Relaxed structures from a DFT study of these cases:
- C on Si's site with added F near the interface of SiO2 on the polar faces of 4H-SiC
- C on Si's site near the interface of SiO2 on the polar faces of 4H-SiC

They can include metastable forms and reference structures, such as a clean host or a free molecule. Learned potentials proposed many of the starting structures, and made any amorphous part.

A periodic cell (C92FH8O63Si119, net moment 1 μB), relaxed in r2SCAN:
283
Lattice="11.0972 0 0 -0.4268 11.089 0 -0.8096 0.6209 25.9901" pbc="T T T"
C 4.073 4.614 0.503
C 3.183 7.604 0.617
C 7.979 1.019 0.732
C 4.942 1.619 0.652
C 0.986 5.279 0.717
C 6.171 6.842 0.69
C 8.29 9.009 0.691
C 10.868 0.094 0.759
C 1.902 2.361 0.761
C 10.032 3.029 0.78
C 7.05 3.865 0.766
C 9.199 6.045 0.805
C 0.198 8.27 0.795
C 5.319 9.799 0.778
C 2.333 10.541 0.758
Si 3.638 2.879 1.24
Si 2.766 5.832 1.162
Si 6.612 2.152 1.344
Si 5.755 5.106 1.28
Si 7.869 7.3 1.338
Si 4.891 8.065 1.322
Si 1.911 8.798 1.337
Si 7.049 10.302 1.266
Si 1.477 0.642 1.382
Si 0.622 3.558 1.381
Si 8.755 4.294 1.381
Si -0.208 6.564 1.424
Si 9.999 9.482 1.369
Si 4.049 11.024 1.363
Si 9.65 1.344 1.493
C 2.763 5.819 3.114
C 6.613 2.124 3.234
C 3.635 2.875 3.171
C 5.748 5.083 3.178
C 7.897 7.297 3.218
C 4.894 8.048 3.206
C 1.924 8.785 3.226
C 7.052 10.291 3.187
C 4.055 11.015 3.243
C 1.491 0.649 3.267
C 9.621 1.366 3.33
C 0.636 3.587 3.261
C 8.755 4.331 3.253
C -0.199 6.55 3.277
C 10.021 9.505 3.251
Si 5.328 3.36 3.837
Si 2.356 4.106 3.824
Si 7.457 5.57 3.836
Si 4.463 6.309 3.799
Si 1.518 7.054 3.845
Si 6.612 8.548 3.82
Si 6.189 0.403 3.869
Si 3.209 1.153 3.874
Si 0.228 1.875 3.925
Si 8.315 2.609 3.889
Si 10.463 4.824 3.885
Si 9.607 7.785 3.87
Si 3.624 9.288 3.861
Si 0.642 10.007 3.88
Si 8.743 10.728 3.898
C 5.331 3.349 5.737
C 2.358 4.107 5.742
C 7.462 5.573 5.724
C 4.466 6.299 5.69
C 1.519 7.061 5.745
C 9.62 7.794 5.744
C 6.612 8.536 5.714
C 6.192 0.386 5.772
C 3.218 1.141 5.792
C 0.218 1.877 5.803
C 8.311 2.608 5.772
C 10.46 4.835 5.765
C 3.631 9.28 5.757
C 0.654 10.014 5.778
C 8.741 10.73 5.783
Si 5.747 5.08 6.333
Si 7.904 7.308 6.323
Si 4.899 8.016 6.314
Si 1.505 0.653 6.417
Si 9.591 1.373 6.394
Si 6.6 2.112 6.391
Si 3.631 2.875 6.396
Si 0.652 3.614 6.387
Si 8.744 4.342 6.364
Si 2.782 5.832 6.384
Si -0.191 6.567 6.363
Si 1.939 8.782 6.404
Si 10.043 9.515 6.39
Si 7.032 10.238 6.406
Si 4.076 10.981 6.443
C 8.744 4.344 8.239
C 5.748 5.075 8.21
C -0.18 6.583 8.239
C 7.925 7.318 8.179
C 4.908 7.952 8.166
C 1.505 0.67 8.309
C 9.576 1.37 8.267
C 6.588 2.103 8.282
C 3.625 2.88 8.297
C 0.646 3.626 8.268
C 2.774 5.848 8.296
C 1.954 8.792 8.312
C 10.064 9.53 8.269
C 7.039 10.218 8.313
C 4.102 10.942 8.394
Si 7.005 3.846 8.835
Si 9.199 6.1 8.806
Si 6.234 6.79 8.787
Si 7.865 0.875 8.941
Si 1.915 2.413 8.937
Si 10.036 3.093 8.856
Si 4.049 4.622 8.918
Si 1.068 5.349 8.916
Si 0.239 8.3 8.91
Si 8.369 9.019 8.887
Si -0.647 11.266 8.913
Si 4.885 1.645 8.978
Si 3.25 7.568 8.965
Si 5.385 9.537 8.953
Si 2.358 10.526 8.953
C 6.289 6.999 10.632
C 10.016 3.095 10.721
C 6.962 3.921 10.685
C 9.217 6.111 10.654
C 7.809 0.853 10.837
C 1.884 2.477 10.848
C 4.028 4.737 10.824
C 1.06 5.382 10.827
C 0.242 8.322 10.802
C 8.441 9.029 10.767
C 2.292 10.599 10.848
C -0.677 11.309 10.807
C 4.792 1.84 10.907
C 5.733 8.505 10.881
C 3.278 7.685 10.954
Si 8.723 4.377 11.102
F 5.128 10.653 11.064
Si 7.971 7.311 11.335
Si 1.418 0.755 11.442
Si 5.758 5.256 11.361
Si -0.24 6.593 11.401
Si 10.069 9.572 11.406
Si 7.012 10.026 11.439
Si 9.523 1.414 11.455
Si 6.572 2.21 11.459
Si 3.552 3.064 11.522
Si 0.565 3.663 11.47
Si 2.753 5.93 11.484
Si 1.904 8.865 11.471
Si 3.773 11.328 11.639
C 4.531 8.224 11.717
C 8.701 4.381 12.827
C 5.774 5.174 13.246
C 7.863 7.314 13.23
C 1.423 0.751 13.305
C -0.325 6.582 13.303
C 4.767 8.121 13.284
C 1.814 8.869 13.335
C 9.983 9.606 13.28
C 6.95 10.29 13.302
C 9.519 1.482 13.442
C 6.572 2.236 13.393
C 0.509 3.675 13.428
C 2.719 5.916 13.382
C 3.528 3.019 13.492
C 3.928 11.094 13.475
Si 7.597 5.497 13.781
Si 9.544 7.86 13.838
Si 8.308 2.929 13.89
Si 10.147 4.846 13.863
Si 4.482 6.37 13.899
Si 1.364 7.137 13.923
Si 6.572 8.544 13.88
Si 0.562 10.114 13.927
Si 8.657 10.8 13.922
Si 6.129 0.479 13.961
Si 3.086 1.266 14.04
Si 0.149 1.928 14.016
Si 5.308 3.5 13.954
Si 2.181 4.266 14.071
Si 3.479 9.293 14.053
C 8.668 4.469 15.152
H 1.197 7.209 15.369
O 4.747 6.271 15.532
O 9.442 7.962 15.469
O 6.872 8.541 15.531
O 6.056 0.447 15.579
O 5.487 3.734 15.583
O 0.627 10.287 15.574
O 8.621 10.518 15.551
O 2.869 1.162 15.664
O 0.334 1.718 15.684
O 1.913 4.552 15.685
O 3.304 9.012 15.675
Si 8.357 9.002 16.102
H 8.64 4.518 16.238
Si 1.45 0.627 16.27
Si 5.148 5.024 16.506
Si 6.194 0.751 17.145
H 10.335 1.793 17.102
Si 2.349 5.206 17.112
O 2.379 6.822 17.11
Si 3.043 8.306 17.129
O 7.402 1.805 17.33
O 3.842 4.659 17.388
O 6.233 5.384 17.646
O 4.844 1.439 17.739
O 8.626 8.954 17.671
O 4.502 8.198 17.804
O 1.581 0.485 17.867
O 6.057 10.407 17.86
O 9.966 1.555 17.965
O 2.077 9.188 18.082
Si 8.556 2.178 18.398
O 1.474 4.646 18.351
O 8.673 3.8 18.521
O 8.903 6.505 18.706
Si 5.534 9.09 18.656
Si 8.326 8.006 18.939
Si 1.442 10.389 18.964
Si 4.531 2.244 19.118
O 6.717 8.083 19.102
O 2.972 2.646 19.243
Si 5.846 5.08 19.234
O 5.477 3.511 19.33
Si 8.66 5.1 19.491
Si 1.865 3.739 19.652
H 4.781 5.941 19.737
O 0.033 10.041 19.659
O 8.12 1.475 19.791
O 4.791 9.611 19.976
O 7.182 5.255 20.136
O 0.508 3.032 20.188
O 2.46 10.744 20.196
O 4.938 1.223 20.297
O 9.011 8.624 20.252
O 9.764 4.889 20.646
Si 4.02 10.827 20.681
Si 10.059 9.709 20.819
O 2.434 4.661 20.889
Si 8.65 1.189 21.286
Si -0.536 3.63 21.29
O 9.23 11.005 21.321
O 9.511 2.496 21.726
O 1.056 6.716 21.749
O -0.265 9.025 22.07
O 7.339 0.956 22.226
Si 1.648 5.264 22.179
O 4.496 10.715 22.226
O 0.394 4.244 22.49
Si 0.188 7.646 22.753
Si 5.62 11.53 23.08
O 9.971 6.786 23.199
O 2.528 5.521 23.515
O 5.241 1.57 23.876
O 1.139 7.93 24.039
O 8.849 4.44 24.096
O 4.086 3.686 24.213
O 9.795 2.017 24.311
O 5.086 5.968 24.307
O 3.945 8.16 24.259
O 6.691 8.224 24.274
O 2.413 10.105 24.337
O 8.716 10.367 24.327
O 6.162 10.622 24.287
O 0.015 11.205 24.334
O 2.627 1.567 24.369
Si 9.606 5.859 24.465
Si 3.678 5.165 24.605
Si 4.073 2.198 24.763
Si 5.332 7.493 24.812
Si 2.452 8.546 24.759
Si 7.325 9.654 24.827
Si 1.513 11.299 24.907
Si 9.649 11.608 24.884
Si 8.823 3.101 25.042
O 7.478 2.11 25.323
O -0.076 5.644 25.276
O 8.565 6.745 25.347
H 1.013 2.992 25.656
H 6.274 4.466 25.661
H -0.629 8.846 25.69
H 4.475 10.436 25.676

A periodic cell (C92FH8O63Si119, net moment 1 μB), relaxed in r2SCAN:
283
Lattice="11.0972 0 0 -0.4268 11.089 0 -0.8096 0.6209 25.9901" pbc="T T T"
C 4.061 4.637 0.485
C 4.929 1.637 0.626
C 3.172 7.627 0.61
C 10.849 0.111 0.743
C 7.959 1.042 0.713
C 1.883 2.383 0.737
C 0.971 5.302 0.708
C 6.159 6.864 0.68
C 8.276 9.026 0.683
C 2.316 10.56 0.736
C 10.012 3.052 0.763
C 7.032 3.891 0.756
C 9.182 6.066 0.797
C 0.183 8.288 0.781
C 5.303 9.817 0.76
Si 2.753 5.855 1.149
Si 3.624 2.9 1.211
Si 7.034 10.322 1.246
Si 6.595 2.176 1.324
Si 5.738 5.131 1.273
Si 7.854 7.321 1.333
Si 4.878 8.086 1.311
Si 1.895 8.818 1.321
Si 4.032 11.044 1.338
Si 1.457 0.661 1.356
Si 0.603 3.579 1.362
Si 8.737 4.317 1.371
Si -0.226 6.585 1.416
Si 9.983 9.498 1.356
Si 9.632 1.366 1.472
C 3.619 2.9 3.137
C 2.75 5.844 3.105
C 1.466 0.668 3.236
C 6.595 2.153 3.211
C 0.617 3.61 3.241
C 8.735 4.356 3.245
C 5.728 5.112 3.175
C 7.877 7.319 3.215
C 4.879 8.073 3.194
C 1.904 8.805 3.21
C 10.002 9.52 3.238
C 7.037 10.314 3.168
C 4.035 11.038 3.216
C 9.602 1.39 3.308
C -0.223 6.572 3.27
Si 6.172 0.431 3.835
Si 3.182 1.181 3.828
Si 5.309 3.386 3.819
Si 2.34 4.125 3.797
Si 7.438 5.595 3.835
Si 4.449 6.343 3.8
Si 1.495 7.073 3.832
Si 6.594 8.573 3.812
Si 3.606 9.308 3.838
Si 0.211 1.896 3.9
Si 8.298 2.633 3.872
Si 10.445 4.844 3.874
Si 9.582 7.805 3.871
Si 0.619 10.027 3.86
Si 8.731 10.753 3.874
C 6.173 0.42 5.727
C 3.18 1.178 5.727
C 5.312 3.377 5.72
C 2.342 4.124 5.708
C 7.441 5.596 5.729
C 4.454 6.346 5.707
C 1.491 7.073 5.73
C 6.595 8.57 5.71
C 3.607 9.308 5.731
C 0.203 1.898 5.776
C 8.299 2.633 5.755
C 10.443 4.851 5.756
C 9.585 7.808 5.757
C 0.623 10.029 5.757
C 8.737 10.759 5.753
Si 5.727 5.106 6.335
Si 7.863 7.329 6.345
Si 4.888 8.077 6.339
Si 1.484 0.669 6.386
Si 9.584 1.399 6.372
Si 6.587 2.138 6.363
Si 3.611 2.892 6.364
Si 0.641 3.629 6.365
Si 8.727 4.364 6.362
Si 2.761 5.84 6.354
Si -0.219 6.579 6.363
Si 1.91 8.799 6.368
Si 10.014 9.532 6.388
Si 7.03 10.285 6.361
Si 4.032 11.036 6.353
C 9.587 1.399 8.247
C 0.647 3.63 8.245
C 8.729 4.365 8.244
C 5.72 5.105 8.216
C 2.757 5.835 8.248
C -0.219 6.584 8.246
C 7.854 7.336 8.227
C 4.893 8.085 8.238
C 7.042 10.293 8.238
C 4.025 11.039 8.235
C 1.485 0.667 8.28
C 6.584 2.129 8.252
C 3.611 2.885 8.264
C 1.914 8.795 8.263
C 10.017 9.533 8.28
Si 10.042 3.116 8.845
Si 6.99 3.862 8.83
Si 9.148 6.125 8.831
Si 6.146 6.827 8.838
Si 7.886 0.924 8.909
Si 4.881 1.657 8.928
Si 1.911 2.4 8.913
Si 4.027 4.601 8.9
Si 1.051 5.348 8.899
Si 3.202 7.555 8.858
Si 0.213 8.3 8.9
Si 8.292 9.051 8.895
Si 5.328 9.836 8.855
Si 2.347 10.522 8.901
Si -0.658 11.269 8.9
C 5.422 10.198 10.648
C 10.056 3.122 10.708
C 6.981 3.86 10.686
C 9.103 6.156 10.689
C 6.013 6.815 10.742
C 7.925 0.966 10.829
C 1.903 2.403 10.823
C 4.018 4.59 10.815
C 1.038 5.346 10.812
C 3.318 7.484 10.764
C 0.259 8.289 10.797
C 8.29 9.051 10.8
C 2.359 10.516 10.798
C -0.658 11.274 10.793
C 4.871 1.698 10.866
Si 8.723 4.373 11.11
C 4.746 7.454 11.221
Si 1.483 0.665 11.408
Si 6.614 2.173 11.447
Si 5.74 5.057 11.409
Si -0.272 6.572 11.401
Si 7.786 7.338 11.425
Si 2.002 8.783 11.44
Si 10.038 9.537 11.393
Si 9.615 1.451 11.454
Si 3.587 2.905 11.501
Si 0.605 3.625 11.455
Si 2.756 5.807 11.461
Si 7.064 10.332 11.458
Si 4.03 11.051 11.485
F 5.023 8.539 12.008
C 8.734 4.351 12.836
C 1.486 0.675 13.266
C 5.806 5.09 13.301
C -0.287 6.539 13.302
C 7.865 7.291 13.341
C 1.926 8.788 13.323
C 10.026 9.558 13.256
C 9.599 1.462 13.432
C 6.627 2.178 13.376
C 0.569 3.63 13.414
C 2.785 5.862 13.361
C 7.025 10.275 13.374
C 4.029 10.979 13.423
C 3.58 2.923 13.466
Si 7.631 5.441 13.827
Si 8.361 2.882 13.887
Si 10.196 4.796 13.86
Si 1.426 7.067 13.909
Si 9.602 7.824 13.859
Si 0.627 10.042 13.882
Si 8.752 10.788 13.943
Si 6.174 0.436 13.986
Si 3.169 1.149 13.97
Si 0.238 1.876 14.005
Si 5.349 3.395 13.972
Si 4.536 6.268 14.034
Si 2.248 4.197 14.055
C 4.924 8.061 14.17
Si 6.697 8.552 14.164
Si 3.524 9.259 14.229
C 8.723 4.403 15.162
H 1.279 7.117 15.36
O 9.645 7.978 15.493
O 0.636 10.221 15.526
O 6.057 0.458 15.605
O 2.962 1.019 15.602
O 5.525 3.496 15.615
O 4.686 5.945 15.643
O 8.843 10.567 15.582
O 0.452 1.667 15.668
O 1.996 4.472 15.674
O 7.15 8.62 15.755
O 3.095 9.094 15.828
Si 1.539 0.529 16.233
H 8.708 4.437 16.248
Si 8.658 9.067 16.2
Si 5.154 4.731 16.591
H 10.406 1.769 17.083
Si 2.401 5.08 17.132
Si 6.214 0.8 17.165
O 2.47 6.699 17.154
Si 3.011 8.236 17.216
O 7.461 1.815 17.324
O 3.84 4.41 17.48
O 6.253 5.138 17.697
O 4.895 1.542 17.766
O 4.526 8.21 17.776
O 8.936 9.009 17.767
O 1.258 11.439 17.829
O 10.031 1.552 17.949
O 6.048 10.462 17.898
O 2.008 8.988 18.24
O 1.471 4.532 18.341
Si 8.623 2.174 18.39
O 8.743 3.795 18.537
Si 5.579 9.088 18.62
O 8.963 6.509 18.718
Si 8.434 8.028 18.953
O 6.82 8.113 18.96
Si 1.453 10.303 19.002
Si 4.534 2.215 19.203
Si 5.873 5.016 19.307
O 2.959 2.549 19.352
Si 8.709 5.102 19.497
O 5.43 3.489 19.573
Si 1.855 3.675 19.679
H 4.847 5.97 19.721
O 0.022 10.09 19.704
O 8.174 1.461 19.775
O 4.857 9.512 19.994
O 0.495 2.986 20.232
O 7.234 5.245 20.152
O 2.499 10.648 20.212
O 4.98 1.113 20.287
O 9.022 8.611 20.33
O 9.806 4.902 20.66
Si 4.061 10.724 20.685
O 2.41 4.652 20.88
Si 10.062 9.726 20.867
Si 8.647 1.196 21.292
Si -0.539 3.624 21.318
O 9.226 11.015 21.369
O 9.477 2.517 21.747
O 1.044 6.717 21.749
O -0.237 9.051 22.105
O 7.32 0.957 22.206
Si 1.639 5.264 22.175
O 4.524 10.638 22.236
O 0.396 4.241 22.515
Si 0.188 7.65 22.759
Si 5.611 11.521 23.067
O 9.957 6.806 23.193
O 2.53 5.53 23.499
O 5.202 1.565 23.823
O 1.138 7.916 24.05
O 8.829 4.463 24.08
O 4.099 3.705 24.202
O 9.767 2.034 24.304
O 5.084 5.991 24.294
O 3.936 8.182 24.253
O 6.676 8.251 24.257
O 2.387 10.118 24.315
O 8.71 10.374 24.317
O 6.166 10.663 24.306
O -0.003 11.235 24.313
O 2.608 1.59 24.351
Si 9.586 5.88 24.456
Si 3.679 5.183 24.591
Si 4.061 2.21 24.735
Si 5.322 7.515 24.802
Si 2.442 8.564 24.753
Si 7.318 9.671 24.822
Si 1.496 11.319 24.884
Si 9.632 11.626 24.869
Si 8.796 3.125 25.026
O 7.442 2.146 25.304
O -0.097 5.665 25.269
O 8.542 6.764 25.338
H 0.99 3.016 25.632
H 6.257 4.502 25.651
H -0.647 8.861 25.676
H 4.461 10.448 25.658

A periodic cell (C92FH8O63Si119, net moment 1 μB), relaxed in r2SCAN:
283
Lattice="11.0972 0 0 -0.4268 11.089 0 -0.8096 0.6209 25.9901" pbc="T T T"
C 4.06 4.637 0.478
C 4.927 1.639 0.622
C 3.171 7.626 0.603
C 10.848 0.111 0.738
C 7.959 1.041 0.707
C 1.883 2.383 0.733
C 7.033 3.889 0.747
C 0.97 5.3 0.7
C 6.159 6.863 0.671
C 8.276 9.025 0.677
C 2.315 10.56 0.73
C 10.012 3.051 0.759
C 9.181 6.064 0.789
C 0.18 8.287 0.773
C 5.302 9.818 0.752
Si 2.751 5.853 1.141
Si 3.622 2.901 1.208
Si 7.033 10.323 1.239
Si 6.594 2.175 1.319
Si 5.739 5.129 1.263
Si 7.854 7.319 1.324
Si 4.878 8.086 1.302
Si 1.892 8.817 1.313
Si 4.031 11.045 1.331
Si 1.457 0.662 1.352
Si 0.603 3.579 1.358
Si 8.737 4.316 1.365
Si -0.227 6.584 1.408
Si 9.982 9.498 1.35
Si 9.631 1.365 1.469
C 3.618 2.9 3.134
C 2.746 5.841 3.094
C 1.466 0.67 3.232
C 6.595 2.152 3.207
C 0.616 3.609 3.238
C 8.735 4.355 3.239
C 5.73 5.109 3.162
C 7.878 7.317 3.204
C 4.878 8.072 3.182
C 1.9 8.805 3.2
C 9.999 9.521 3.231
C 7.035 10.315 3.159
C 4.034 11.039 3.208
C 9.601 1.389 3.305
C -0.223 6.57 3.261
Si 6.171 0.43 3.83
Si 3.182 1.18 3.827
Si 5.309 3.384 3.813
Si 2.338 4.124 3.794
Si 7.438 5.593 3.826
Si 4.447 6.336 3.782
Si 1.495 7.071 3.822
Si 6.596 8.573 3.797
Si 3.603 9.309 3.823
Si 0.208 1.896 3.899
Si 8.297 2.633 3.869
Si 10.444 4.844 3.87
Si 9.584 7.804 3.861
Si 0.616 10.028 3.852
Si 8.728 10.752 3.871
C 6.171 0.419 5.726
C 3.18 1.175 5.729
C 5.312 3.376 5.715
C 2.341 4.12 5.707
C 7.442 5.596 5.719
C 4.452 6.335 5.678
C 1.492 7.073 5.72
C 9.589 7.809 5.744
C 6.598 8.568 5.688
C 3.603 9.308 5.71
C 0.619 10.033 5.747
C 0.199 1.899 5.777
C 8.297 2.633 5.753
C 10.442 4.851 5.753
C 8.73 10.758 5.753
Si 5.727 5.107 6.324
Si 2.763 5.839 6.345
Si 7.869 7.332 6.328
Si 4.885 8.065 6.29
Si 1.482 0.669 6.383
Si 9.578 1.397 6.373
Si 6.586 2.138 6.362
Si 3.613 2.891 6.364
Si 0.638 3.63 6.366
Si 8.726 4.365 6.359
Si -0.217 6.58 6.357
Si 1.907 8.803 6.351
Si 10.013 9.532 6.381
Si 7.022 10.278 6.359
Si 4.033 11.028 6.35
C 8.727 4.367 8.242
C 5.724 5.109 8.206
C 2.76 5.836 8.241
C -0.215 6.587 8.241
C 7.867 7.34 8.203
C 4.888 8.063 8.153
C 1.908 8.804 8.239
C 7.024 10.282 8.247
C 4.031 11.024 8.243
C 1.482 0.671 8.278
C 9.575 1.396 8.252
C 6.582 2.131 8.253
C 3.616 2.883 8.271
C 0.643 3.633 8.25
C 10.016 9.536 8.275
Si 10.034 3.115 8.847
Si 6.986 3.87 8.832
Si 9.152 6.128 8.826
Si 6.159 6.84 8.808
Si 3.2 7.569 8.829
Si 5.31 9.775 8.828
Si 7.868 0.911 8.908
Si 4.885 1.64 8.925
Si 1.91 2.403 8.911
Si 4.036 4.609 8.896
Si 1.059 5.356 8.898
Si 0.214 8.305 8.894
Si 8.296 9.048 8.89
Si 2.338 10.521 8.896
Si -0.662 11.27 8.898
C 10.04 3.112 10.714
C 6.958 3.896 10.694
C 9.115 6.156 10.688
C 6.02 6.971 10.71
C 3.393 7.618 10.733
C 5.267 9.58 10.715
C 7.846 0.891 10.831
C 1.908 2.413 10.82
C 4.04 4.595 10.814
C 1.078 5.381 10.815
C 4.893 8.046 10.796
C 0.256 8.298 10.796
C 8.31 9.05 10.798
C 2.332 10.524 10.795
C -0.665 11.28 10.791
C 4.888 1.596 10.863
Si 8.714 4.379 11.112
Si 1.477 0.678 11.403
Si 9.576 1.42 11.45
Si 6.594 2.168 11.446
Si 5.728 5.172 11.397
Si 2.834 5.888 11.444
Si -0.26 6.581 11.398
Si 7.799 7.351 11.417
Si 2 8.796 11.431
Si 10.039 9.544 11.39
Si 3.608 2.879 11.49
Si 0.615 3.64 11.451
Si 6.977 10.205 11.459
Si 4.038 10.902 11.481
F 5.013 8.371 12.722
C 8.73 4.359 12.838
C 1.483 0.682 13.262
C 5.8 5.129 13.314
C -0.281 6.543 13.303
C 1.931 8.796 13.341
C 10.025 9.563 13.255
C 9.589 1.461 13.43
C 6.621 2.182 13.377
C 0.573 3.639 13.41
C 2.814 5.884 13.367
C 7.867 7.303 13.365
C 7.013 10.254 13.4
C 4.023 10.954 13.44
C 3.588 2.921 13.454
Si 7.635 5.452 13.837
Si 8.357 2.887 13.885
Si 10.197 4.802 13.858
Si 1.433 7.072 13.913
Si 9.612 7.83 13.865
Si 0.622 10.049 13.879
Si 8.748 10.787 13.943
Si 6.167 0.433 13.993
Si 3.169 1.148 13.959
Si 0.236 1.881 13.999
Si 5.348 3.411 13.962
Si 2.26 4.203 14.037
Si 4.535 6.259 14.115
C 4.925 8.091 14.172
Si 6.738 8.555 14.259
Si 3.482 9.284 14.327
C 8.727 4.404 15.165
H 1.294 7.106 15.366
O 9.684 7.99 15.501
O 0.625 10.231 15.524
O 6.05 0.469 15.613
O 2.962 1.017 15.595
O 5.514 3.519 15.609
O 8.853 10.569 15.585
O 0.455 1.676 15.665
O 2.024 4.474 15.663
O 4.711 5.984 15.717
O 7.195 8.606 15.837
O 3.053 9.097 15.908
Si 1.538 0.534 16.233
Si 8.713 9.076 16.23
H 8.716 4.434 16.252
Si 5.158 4.725 16.623
H 10.406 1.784 17.072
Si 2.397 5.061 17.138
Si 6.208 0.812 17.172
O 2.455 6.681 17.189
O 7.465 1.815 17.33
Si 2.985 8.218 17.282
O 3.838 4.4 17.498
O 6.26 5.111 17.73
O 4.899 1.575 17.769
O 4.51 8.201 17.816
O 8.996 9.019 17.795
O 1.269 11.424 17.827
O 10.038 1.563 17.941
O 6.018 10.47 17.905
O 1.457 4.494 18.33
O 1.975 8.958 18.305
Si 8.631 2.177 18.393
O 8.745 3.798 18.547
Si 5.576 9.091 18.635
O 8.962 6.515 18.73
Si 8.45 8.04 18.966
O 6.837 8.134 18.951
Si 1.443 10.309 19.023
Si 4.533 2.218 19.218
Si 5.878 5.012 19.341
O 2.955 2.535 19.368
Si 8.715 5.105 19.507
O 5.415 3.495 19.619
Si 1.846 3.659 19.682
H 4.862 5.982 19.743
O 0.011 10.129 19.729
O 8.187 1.455 19.775
O 4.865 9.506 20.018
O 0.491 2.971 20.243
O 7.245 5.24 20.176
O 2.502 10.654 20.222
O 4.992 1.102 20.281
O 9.024 8.618 20.351
O 9.821 4.907 20.66
Si 4.063 10.722 20.696
O 2.399 4.655 20.868
Si 10.059 9.739 20.889
Si 8.642 1.203 21.3
Si -0.539 3.625 21.326
O 9.218 11.022 21.397
O 1.041 6.721 21.743
O 9.465 2.53 21.751
O -0.232 9.057 22.116
O 7.31 0.969 22.204
Si 1.637 5.268 22.168
O 4.516 10.646 22.248
O 0.399 4.242 22.518
Si 0.188 7.649 22.76
Si 5.609 11.528 23.073
O 9.956 6.805 23.187
O 2.535 5.537 23.487
O 5.204 1.572 23.83
O 1.139 7.909 24.049
O 8.829 4.461 24.074
O 4.09 3.705 24.194
O 3.935 8.182 24.245
O 6.676 8.253 24.248
O 2.608 1.588 24.345
O 9.768 2.033 24.299
O 5.084 5.99 24.286
O 2.383 10.115 24.308
O 8.711 10.373 24.313
O 6.168 10.666 24.306
O -0.004 11.235 24.308
Si 9.584 5.877 24.45
Si 3.678 5.185 24.584
Si 4.057 2.214 24.734
Si 2.442 8.562 24.748
Si 5.323 7.515 24.794
Si 7.319 9.67 24.817
Si 1.494 11.318 24.879
Si 9.632 11.625 24.865
Si 8.798 3.124 25.022
O 7.445 2.144 25.299
O -0.1 5.661 25.262
O 8.539 6.761 25.33
H 0.99 3.017 25.628
H 6.26 4.496 25.643
H -0.652 8.861 25.668
H 4.458 10.45 25.65
